First-principles data

## MnAl [Pm-3m], substitutional Nb on the Al site, 1-in-16 replacement
PBEsol+DMFT results
largest paramagnetic-state d-shell local moment at long times: 2.612 μ_B
largest instantaneous d-shell moment m$_{inst}$: 2.993 μ_B

## ScFe$_{6}$Sn$_{6}$ [P6/mmm], substitutional Ga on the Sn site (site 3 of 3), 1-in-18 replacement
PBEsol+DMFT results
largest paramagnetic-state d-shell local moment at long times: 1.552 μ_B
largest instantaneous d-shell moment m$_{inst}$: 2.188 μ_B

## TiMnCu$_{4}$Ga$_{2}$ [P4/mmm]
PBEsol+DMFT results
largest paramagnetic-state d-shell local moment at long times: 3.498 μ_B
largest instantaneous d-shell moment m$_{inst}$: 3.638 μ_B

## MnB$_{2}$GeO$_{6}$ [R-3], substitutional Sn on the B site, 1-in-8 replacement
PBEsol+DMFT results
largest paramagnetic-state d-shell local moment at long times: 4.880 μ_B
largest instantaneous d-shell moment m$_{inst}$: 4.892 μ_B